First-principles data

DFT (PBEsol) run on (101) surface of α-cristobalite SiO2 with 4.9 Q³ silanols/nm², band of the C-C stretch of CH bonded to two C and Hf (mixed with the bend of CH bonded to two C and Hf; the highest in wavenumber of 3 such; 2 modes per cell) at the reacting site after the step O-H* + Hf(MeCp)2Me(OMe) → O-Hf(MeCp)2(OMe)* + CH4, cell area 1.6 nm² (remark: the product may have lower forms) finished: ⟨d⟩ of the stretching bonds = 1.419 Å
r2SCAN with semicore states run on InGaZnO4 in a low-density amorphous state at 4.75 g/cm³, O atom (bonded to 3 In and 1 Zn at 2.05 to 2.61 Å), sample 8, generated by quenching, no defect introduced (remark: such values missed their lab check; a learned potential made the glass) finished: ¹⁷O NMR quadrupolar coupling parameter C_Q = -2.78 MHz
r2SCAN+rVV10 run on clean ruthenium (0001) surface, reaction MoOF4 → MoF4* + O*, 1.01 nm² supercell (remark: not checked against measurements; a structure isn't fully relaxed; its electronic state is in doubt) finished: reaction energy from the separated reactants to the adsorbed products = -2.25 eV
PBEsol on r2SCAN geometries run on p(2×2) asymmetric-dimer model of clean Si(100), one impact of a neutral 25 eV Cl atom, at normal incidence, aiming point 0.1 Å from the highest Si atom, line of incidence 0.10 Å from surface Si and 1.82 Å from Si at a depth of 1.4 Å, substrate at 0 K (remark: not checked against measurements; one trajectory, not a mean) finished: lasting energy change (of the relaxed slab holding the Cl and whatever left it, at rest, over the untouched slab and the free projectile) = 1.89 eV
r2SCAN meta-GGA run on monoclinic hafnium dioxide, C_O defect, substitutional on Wyckoff letter e (multiplicity 4), CN(Hf) = 3, CN(O) = 1, overall mean neighbour distance 2.19 Å (remark: this charge state isn't settled) finished: closest carbon–oxygen distance, charge state +4 = 1.31 Å, off-center displacement of C (charge state +4) = 1.15 Å, closest carbon–oxygen distance, charge state +3 = 1.39 Å, off-center displacement of C (charge state +3) = 1.02 Å, closest carbon–hafnium distance, charge state -2 = 2.00 Å, off-center displacement of C (charge state -2) = 0.22 Å
r2SCAN+rVV10 run on AlN(0001), with three F for every four top Al atoms, etch step *AlF + *N + HF(g) + H2O(g) → *AlF-F + *N-H + H2O(g) (HF splitting its H-F bond over AlF and N, with H2O as the proton's relay), at a site with one N that starts bonded to Al at 1.91, Al at 1.93, Al at 1.94 and Al at 1.95 Å, 1.00 nm² cell (remark: not checked against measurements; a better way to the gas may need less; other bonds change too; the polar slab has an unscreened field; the product isn't quite the equation's) finished: energy required to desorb the volatile reaction product = 2.60 eV
PBE0-D3(BJ) on r2SCAN+rVV10 geometries run on Si3N4 in non-crystalline form, reaction Si-N + H2S → Si-SH + H-N of one molecule with one Si-N bond, 3-bond average, typical sites (remark: the same calculation in r2SCAN+rVV10 missed its lab check on reaction energies; a learned potential made the glass; many such bonds gave no path; at some sites the attacked bond doesn't fully break) finished: reaction energy ΔE referenced to the isolated molecule and the bare glass, negative if favorable = 2.37 eV
transition-state theory on HSE06-D3(BJ)//r2SCAN+rVV10 run on amorphous Al2O3 with 7.2 OH/nm², reaction O-H* + benzaldehyde → O-(benzaldehyde·H)*, supercell area 1.11 nm², p_gas = 10 Pa (remark: r2SCAN+rVV10 missed its lab check on sticking probabilities; a higher saddle may lie on the way; no saddle was found; one patch of a glass that a learned potential made; other bonds change too; the path is probably at a poor site; the slab has a lower form) finished: log10(forward TOF / s⁻¹) at 250 °C, without the back reaction = 4.3